DFT results

Q: What does DFT (r2SCAN) give for Y8P3SeS4 (R-3m)?
A: The wavelength (dip in reflectance) is 560 nm and the reflectance (dip in reflectance) is 5 %.

Q: What does DFT (r2SCAN) give for SrAuGa2Ge (Imm2)?
A: The wavelength (dip in reflectance) is 460 nm and the reflectance (dip in reflectance) is 49 %.

Task: estimate the DFT (r2SCAN) result for Ti2CO (I4_1/amd).
Answer: wavelength (dip in reflectance) 400 nm and reflectance (dip in reflectance) 20 %

Task: estimate the r2SCAN+U result for Ca2FeO4 (I4/mmm).
Answer: wavelength (dip in reflectance) 680 nm and reflectance (dip in reflectance) 10 %